Simulation summary

2H-SiC (No. 186), started as wurtzite by GGA-PBEsol -> formation energy from the elements -0.3 eV/atom [experimental value: SiC (phase not stated): formation enthalpy -65.3 kJ/mol, or -0.338 eV/atom (298 K)]
orthorhombic Al1 In1 Mg1 O4 (No. 74), -1.5% biaxial strain in the (001) plane by r²SCAN -> electron effective mass m* 0.33 m0
tetragonal Hf1 O8 Ru2 V1 (No. 115) by GGA-PBEsol -> electronic density of states near the Fermi level (within about 0.4 eV) 0.703 states/eV per atom
KLaTi2O6 (Amm2), on the lattice of KLaZr2O6 by GGA-PBEsol -> calculated band gap 2.3 eV